Calculated properties

According to r²SCAN, an O atom (bonded to 1 In and 3 Zn at 1.92 to 2.21 Å) in a-InGaZnO (In:Ga:Zn = 1:3:6) (melt-quench model no. 5, without defects) (remark: such values missed their lab check; a learned potential made the glass) has a nuclear quadrupole coupling constant C_Q of ¹⁷O of 1.87 MHz and an EFG tensor asymmetry of 0.82.
At the HSE06 ΔSCF on r²SCAN geometries level, the (Ca(Zr) + C(O)) complex in monoclinic ZrO₂ (charge -2, on the O site with 3 Zr at 2.05 to 2.16 Å, atom: C with 1 O at 1.54 Å and 3 Zr at 2.18 to 2.38 Å, part of the defect) (remark: such values missed their lab check) shows a C 1s core-level binding energy shift relative to interstitial C in charge state +4 of -10.30 eV.
According to rev-vdW-DF2, CCCH2CH2C(O)O adsorbed on Ir(100) (remark: this method missed its lab check) has a reaction energy to form it from the gases CH₄, H₂O and H₂ of 4.44 eV.
According to r²SCAN+rVV10, a wurtzite AlN(0001) capacitor with short-circuited Pt(111) electrodes (8 cation planes thick, fcc Pt strained to fit the film, abrupt single-domain model, with 2/3 N added for each outermost cation at its top interface, polarized toward the top interface, planes counted from the interface that the polarization points away from) (remark: not checked against measurements; an electrode reconstructed) has a cation ⟨q_Bader⟩ in cation layer 7 of 2.40 e and a cation ⟨q_Bader⟩ in cation layer 8 of 2.38 e.
According to harmonic transition-state theory on r²SCAN+rVV10//rev-vdW-DF2, the surface reaction SiH₂OCH₃* → CH₃O* + SiH₂* on the Si termination of HfSi(210) indexed with b < c < a (remark: the same calculation in rev-vdW-DF2 missed its lab check on barriers) has a log10 kf(200 °C) in s⁻¹ of 6.7, a log10 kf(300 °C) in s⁻¹ of 7.9, a log10 kf(400 °C) in s⁻¹ of 8.8 and a common logarithm of the rate constant of the back reaction in s⁻¹ per site, at 300 °C and unit coverages of 6.5.
At the LC-ωPBE-D3(BJ)/SMD//B3LYP-D4 level, water attack on cluster-modeled MoO₃ (MoO₂(OH)-OMoO₂OH) with Mo-O bond rupture in aqueous solution (model with 3 extra explicit waters, bond hydrolysis in pure water) (remark: this method missed its lab check; the change with temperature is unreliable; the metal has fewer neighbors than in many solids, so may react far more easily than its film; the metal may hold too few waters; ωB97M-V's barriers on metals are below measured ones; forms with a further bridge, which can be much lower, were left out) shows a decadic logarithm of the Eyring–Polanyi rate per bond in s⁻¹ at 80 °C in neat water of 8.1 and a decadic logarithm of the Eyring–Polanyi rate per bond in s⁻¹ at 160 °C in neat water of 7.1.
According to r²SCAN, an In atom (bonded to 5 O; 3.95 Å from the defect) at interstitial H (charge +1; as a hydroxyl; nearest metals Ga at 2.4 Å, Ga at 2.6 Å, In at 2.7 Å, Ga at 2.8 Å and Ga at 3.0 Å) in a-InGaZnO (In:Ga:Zn = 2:3:1) (remark: not checked against measurements; a learned potential made the glass; without the cell's charged background, about 0.2 eV higher per unit of positive charge; with the core hole its sign may differ) has an initial-state contribution to the In 1s binding energy shift from the average over In atoms in the defect-free film of 0.28 eV and an In 1s binding energy shift in the initial-state approximation, relative to the same atom without the defect of -0.12 eV.
According to PBEsol ΔSCF on r²SCAN+rVV10 geometries, a surface Zn atom (bonded to 2 F and O, and to Cl of the adsorbate; 1.2 Å below the adsorbate-free surface's top heavy atom) beside reacted ZrCl4 (split into Cl3F2Zr (with F2 from the slab, on O and Zn) and Cl (on Zn)) on wurtzite ZnO(101̄0) fluorinated to 11.9 F/nm² (adsorbed at a surface density of 0.75 × 10¹⁴ per cm²) (remark: its lab check passed, but had no case like this; the surface is metastable, as it has a lower form; other products may be lower) has an EB(Zn 2p3/2) − EB(substrate Zn 2p3/2) of 0.69 eV.
At the RPBE//r²SCAN+rVV10 level, the etch step (*Si)GeCl3 + HF(g) + H2O(g) → *SiH + GeCl3F(g) + H2O(g) (HF breaking the last Ge-Si back bond, with H2O as the proton's relay) on (111)-oriented silicon in which every top surface atom carries one H atom (A_cell = 1.15 nm²) (remark: not checked against measurements) shows a total adsorption energy of the two co-adsorbed reactants (negative for exothermic adsorption) of -0.31 eV, a ΔE_rxn with reactants and products at infinite separation of -0.24 eV, an energy change on forming the adsorbed products from the separated reactants of -0.05 eV and an energy change on desorption of both gaseous product molecules of -0.19 eV.
At the HSE06 on r²SCAN geometries level, an O atom (bonded to 2 Ga and 1 Zn; to 3 Ga and 1 Zn without the defect; 2.78 Å from the defect) at an O vacancy holding one H (charge -1; as H on metal; the missing O was bonded to 1 In and 3 Ga; nearest metals Ga at 1.8 Å, Ga at 2.0 Å, In at 2.5 Å, Ga at 2.5 Å and Ga at 3.1 Å) in a-InGaZnO (In:Ga:Zn = 1:4:1) (remark: such values missed their lab check; a learned potential made the glass; metals trap two of the electrons, and in HSE06 such forms are almost never as stable as charge +1) shows a nuclear quadrupole coupling constant C_Q of ¹⁷O of 4.32 MHz.
At the r²SCAN level, the 54 Zn atoms in indium zinc oxide (amorphous, 1 In per 3 Zn) (melt-quench model no. 6, without defects) (remark: such values missed their lab check; a learned potential made the glass) shows a mean absolute ⁶⁷Zn quadrupolar coupling constant C_Q over all sites of 21.4 MHz, a magnitude of the ⁶⁷Zn quadrupole coupling constant C_Q averaged over the 49 atoms with 4 O nearest neighbors of 20.0 MHz and a magnitude of the ⁶⁷Zn quadrupole coupling constant C_Q averaged over the 3 atoms with 5 O nearest neighbors of 21.7 MHz.
At the HSE level, Pb on Ga's site in β-Ga2O3 (space group C2/m) (on the Ga site with 6 O neighbours at a mean 2.00 Å, net spin 0 μB at charge +1 and 1 μB at charge 0) (remark: one charge is never the lowest (negative U)) shows a mass-weighted structural difference ΔQ = (Σ mi ΔR_i²)^½ between charge states +1 and 0 of 2.41 amu^½ Å and a maximum atomic displacement between charge states +1 and 0 of 0.18 Å.
According to HSE, a Ge vacancy with added 2 H near the interface of pseudomorphic Si0.5Ge0.5 on Si(001) (located in Si₀.₅Ge₀.₅, interface 1 at a distance of 3.5 Å) (remark: one site in one model; a nearby site is lower; a lower state of another sort isn't counted; not checked against measurements) has a binding energy (positive if bound) relative to 2 separate atoms of interstitial H 8.1 Å into the Si0.5Ge0.5 (Fermi level at the VBM of Si0.5Ge0.5) of 3.98 eV.
At the r²SCAN ΔSCF on HSE06 geometries level, a Ga atom (bonded to 1 O at 1.90 Å and 3 N at 1.91 to 1.94 Å; bonded to the added O; 1.4 Å into the Al0.25Ga0.75N from the interface at the N face (000-1) of Al0.25Ga0.75N) at an N dangling bond (backed by two Ga and one Al) with O in place of the N (charge 0; 1.1 Å into the Al0.25Ga0.75N from the interface at the N face (000-1) of Al0.25Ga0.75N) in a stack of SiO₂/Al₀.₂₅Ga₀.₇₅N stack with interfaces on the polar Al₀.₂₅Ga₀.₇₅N faces (remark: atoms' shifts narrowly missed their lab check; one small model of the interface) shows a ΔEB(Ga 2p) relative to the same atom in the defect-free system of 0.27 eV.
At the r²SCAN-D4/SMD//B3LYP-D4 level, aqueous germanium–germanium bond oxidation in the Ge(OH)F₂–GeH₃ cluster model of Ge with HO₂⁻ as the oxidant (extra explicit H2O: 3, etchant: 1 mol/L, reaction type: multistep oxidation) (remark: this method missed its lab check) shows a complexation free energy at 25 °C (reactant complex minus separated reactants) of -13.3 kJ mol⁻¹, a free energy of activation for step 1 (Ge-Ge bond rupture with Ge-O bond formation) relative to the separate reactants at 25 °C of 25.7 kJ mol⁻¹, a relative Gibbs free energy of the intermediate at 25 °C (bond broken and not replaced, separated reactants = 0) of -28.2 kJ mol⁻¹, a Gibbs energy of the second transition state relative to the separated reactants (Ge-O forms and O-O breaks, 25 °C) of -0.7 kJ/mol and a ΔG of the product complex vs. separated reactants (25 °C) of -420.3 kJ mol⁻¹.
At the r²SCAN+rVV10 on rev-vdW-DF2 geometries level, an ordered monolayer of the phosphonic acid C11H25O4P (R-PO(OH)2 → RPO3H* + ½ H2, R = 11-hydroxyundecyl) on bare RuAl(110) (3.19 molecules per nm², 2 per cell) (remark: this kind of calculation missed its lab check; r2SCAN+rVV10's magnetism here may be an artefact; such changes were mostly too negative) shows a work function change upon coating of -0.69 eV.
At the PBEsol on HSE06 geometries level, an O vacancy (charge +1; spin moment 1 μB; 3.5 Å into the amorphous La2O3 from the interface; nearest its centre are O at 2.4 Å, La at 2.5 Å and La at 2.5 Å) in a stack of amorphous La₂O₃ on an amorphous HfO₂ substrate (remark: atoms' shifts narrowly missed their lab check; one small model of the interface) shows an initial-state ΔBE(O 1s) due to the defect (avg. of 2 atoms, 3.1 Å from defect center) of 0.10 eV, an initial-state ΔBE(O 1s) due to the defect (avg. of 2 atoms, 3.5 Å from defect center) of 0.08 eV, an initial-state ΔBE(O 1s) due to the defect (avg. of 2 atoms, 3.8 Å from defect center) of 0.06 eV, an initial-state contribution to the defect-induced O 1s binding-energy shift of an atom 3.9 Å from the defect's center of 0.10 eV, an initial-state ΔBE(O 1s) due to the defect (avg. of 2 atoms, 4.1 Å from defect center) of 0.07 eV and an initial-state contribution to the defect-induced La 3d binding-energy shift of an atom 4.2 Å from the defect's center of 0.19 eV.
According to r²SCAN, F at the coincidence interface of Ru(0001) with Ti(0001) (one solute atom per 1.01 nm², matched at 16:13 surface cells, rotated by 13.9°, Ti strained by 2.2% and 2.2%) (remark: this method missed its lab check; an idealized interface, with no sites tried inside the Ti; a lower structure may exist; a lower, rearranged form isn't counted; the conductor would break within itself first) has a ΔW_sep per solute atom (Rice-Wang), solute on the Ti fracture surface, negative for embrittlement of -2.08 eV and a change in the Griffith work of interfacial separation due to the solute (solute on the Ti fracture surface) of -0.33 J m-2.
According to r²SCAN+rVV10 + SOC, a neighbouring Fe_Mo + O_S defect pair in a free-standing 2H-MoS₂ monolayer (remark: such values missed their lab check) has a (2−/1−) thermodynamic transition level above the valence band edge of 2.18 eV, a (2−/1−) thermodynamic transition level below the conduction band edge of -0.45 eV and an ε(-1/-2) − E_vac of -3.95 eV.
At the ωB97M-V/C-PCM//B3LYP-D4 level, H₃PO₄ + AlCl₂(PH₂)(H₂O) → P(O)(OH)₂(OAlCl₂(H₂O)) + PH₃ in water (un-ionized molecules at 1 M in pure water, without explicit solvation) (remark: checked against only a few measurements) shows a Gibbs free energy change for the reaction at 25 °C of -128.5 kJ mol⁻¹.
At the optB88-vdW//rev-vdW-DF2 level, MoBr on Br-precovered Mo(110) (6.2 Br/nm²) (slab cell with a surface area of 1.12 nm²) (remark: the same calculation in rev-vdW-DF2 missed its lab check on clean surfaces; an adsorbed state may be short-lived) shows an E_f [reference phases: Mo(s), HBr(g), H₂(g)] of -0.27 eV and an adsorption energy penalty vs. the clean surface (positive = weaker binding) of 0.81 eV.
According to rev-vdW-DF2, the band of the O-H stretch of hydrogen-bonded OH bonded to Si (one mode per cell) at the reacting site after the step O-HfCl2(OH)* + H2O → O-HfCl(OH)2* + HCl (earlier: HfCl4 binds at O-H and loses Cl as HCl, then H2O replaces the grafted group's Cl with OH, releasing HCl) on α-cristobalite SiO2(101) with 4.9 single silanols per nm² (1.6 nm² cell) (remark: the product may have lower forms) has an avg. bond length (stretching bonds) of 0.994 Å.
According to ωB97M-V//ωB97X-D3(BJ), the gas-phase dissociation LaEt2(NH2)⁻ → LaEt(NH2) + C2H5⁻ (remark: not checked against measurements) has an energy of dissociation at 0 K of 3.08 eV.
At the harmonic transition-state theory on r²SCAN+rVV10//rev-vdW-DF2 level, the reaction Pt(CH3)3(Cp)* → Pt(CH3)2(Cp)* + CH3* on Pt(111) (remark: the same calculation in rev-vdW-DF2 missed its lab check on barriers) shows a log10 kf(200 °C) in s⁻¹ of 1.4, a log10 kf(300 °C) in s⁻¹ of 3.8, a log10 kf(400 °C) in s⁻¹ of 5.5 and a log10 γ at 300 °C, γ = reaction probability per gas-surface collision of -0.3.
According to TASK, La on Si's site near the interface of Si4O5N2 on Si(001) (1.5 Å into the amorphous Si4O5N2 from interface 2, at a site bonded to 1 N + 3 O) (remark: one site in one model; the same calculation in HSE06 missed its lab check) has a thermodynamic transition level ε(0/-1) relative to the Si valence band maximum of 0.29 eV.
According to ωB97X-D3(BJ), the reactant complex of the gas-phase protolysis WOCl4 + HN(CH3)2 → WO(N(CH3)2)Cl3 + HCl (singlet) has a d(H–Cl) for the bond formed by the reaction of 2.72 Å and a H-Cl Mayer bond order (bond formed by the reaction) of 0.00.
According to r²SCAN, the chlorine-fluorine complex with each atom occupying its own ruthenium vacancy in an off-centre position in Ru (space group P6₃/mmc) (supercell of 96 sites, Cl and F 2.42 Å apart on sites 2.65 Å apart, no host atom adjacent to both, 4 Ru around Cl, 2 Ru around F) has a relaxation volume difference ΔΩ_rel (pair minus sum of isolated defects) of -0.2 Å^3, a max. displacement of a matrix atom of 0.10 Å, a net Bader charge of chlorine of -0.45 e, a minimum Cl-Ru distance of 2.33 Å, an offset Δr(Cl) from the lattice site of 0.63 Å and a net Bader charge of fluorine of -0.67 e.
According to HSE06 (relaxed in HSE06), oxygen vacancy (V_O) in amorphous indium niobium oxide with In:Nb = 5:1 (mean over sites, Fermi level at the conduction band minimum, against ½O₂) (remark: a learned potential made the glass; not checked against measurements; single trapped electrons weren't searched, and may be lower in hybrids) has an E^f (q = +2) of 3.06 eV.
At the LAK on r²SCAN geometries level, an In atom (neighbours O at 2.14, 2.18, 2.19, 2.41 and 2.43 Å; H at 1.78 Å; nearest metal Ga at 3.20 Å; 1.78 Å from the defect) at an O vacancy holding one H (charge -1; as H on metal; the missing O was bonded to 1 In, 1 Ga and 1 Zn; nearest metals Zn at 1.7 Å, In at 2.0 Å, Ga at 2.6 Å, Ga at 3.4 Å and Ga at 3.6 Å) in amorphous InGaZnO4 (cooled at 3 K/ps) (remark: such values missed their lab check, which had only other elements; a learned potential made the glass; metals trap two of the electrons, and in HSE06 such forms are almost never as stable as charge +1) shows a QCC C_Q for In-115 of -353 MHz and an EFG tensor asymmetry of 0.16.
According to DD-PBE0 on HSE06 geometries, the point defect Sb(La) in hexagonal La₂O₃ (charge +1, spin 1/2, about C3v symmetry, nucleus: O with 1 Sb at 1.99 Å and 3 La at 2.44 to 2.45 Å, 1.99 Å from the atom with the most spin) (remark: this charge is never the stable one) has an isotropic ¹⁷O HFCC of 4.85 MHz, a ¹⁷O anisotropic HFCC A_aniso (A∥ = A_iso + 2A_aniso) of 0.15 MHz, a ¹⁷O CQ of -4.14 MHz and a local spin population from Voronoi analysis of -0.007 electrons.
According to HSE, the (N(O) + Al(Hf)) complex in HfO₂ (space group Pca2₁) (charge +3, spin 1/2, on the O site with 3 Hf at a mean 2.10 Å, about C1 symmetry, nucleus: Hf with 7 O at 2.09 to 2.25 Å, 3.17 Å from the atom with the most spin) (remark: the electron may be partly the host's own; the isotropic part lacks core polarization) has a ¹⁷⁷Hf principal hyperfine coupling constant (smallest in magnitude) of 11.2 MHz, a ¹⁷⁷Hf HFC principal value Aii (second largest in magnitude) of 11.4 MHz and a ¹⁷⁷Hf principal hyperfine coupling constant (largest in magnitude) of 15.2 MHz.
According to r²SCAN, interstitial Hf in amorphous Ru₅₀Ti₅₀ (largest interstitial voids as initial sites, relaxed, arithmetic mean over sites) (remark: not checked against measurements; a learned potential made the glass) has a formation energy in the Hf-rich limit (bulk Hf reference) of -0.35 eV and a solution energy at the transition state of the lowest-barrier hop (bulk Hf reference) of 0.95 eV.